Calculated properties

crystal & symmetry & case & method & result & measured \\
\hline
Mg$_{2}$Sc$_{2}$Pt$_{3}$ & No. 166 & - & OFR2 & electronic DOS in a window of about ±0.2 eV centered on the Fermi energy 0.549 states/eV per atom & - \\
PdAg$_{2}$Te & No. 63 & - & DFT-PBEsol & electronic DOS in a window of about ±0.2 eV centered on the Fermi energy 0.132 states/eV per atom & - \\
2H-MoTe$_{2}$ & No. 194 & (11$\bar{2}$0)-plane biaxial strain: +0.75% & r²SCAN+rVV10 & unit-cell parameter a 3.560 Å; unit cell dimension c 14.29 Å; mass per unit volume 7.474 g cm⁻³; mean distance to the closest neighbouring atom 2.721 Å; min. Mo–1NN distance 2.721 Å; d$_{max}$ from Mo to its first coordination shell 2.728 Å & unstrained MoTe2 (2H (α), P63/mmc): a = 3.522 Å; unstrained MoTe2 (hexagonal, P63/mmc): density 7.7 g/cm³ (298 K) \\
HfSn$_{2}$ZrS$_{8}$ & No. 12 & - & PET-OMAD-S (machine-learned potential) & B$_{0}$ 42 GPa & - \\